Computed values

Calculations on phosphorus grain-boundary diffusion along the CSL Σ5 (210)[001] symmetric tilt boundary in face-centred cubic copper with RPBE (remark: the same calculation in r2SCAN missed its lab check) yield a migration energy of the substitutional phosphorus–copper vacancy complex along [001] of 0.72 eV, a migration energy of the substitutional phosphorus–copper vacancy complex along [1-20] of 0.96 eV, an activation energy for migration of the P interstitial or interstitialcy along [001] of 0.67 eV and an activation energy for migration of the P interstitial or interstitialcy along [1-20] of 1.09 eV.